- BAl3P3As (Pm, No. 6): DFT-LDA volume per atom 18.2 Å3/atom
- Rb3K3TeS2Se3 (R3): PET-MAD-S 1.6 (machine-learned potential) volume per atom 36.9 Å3/atom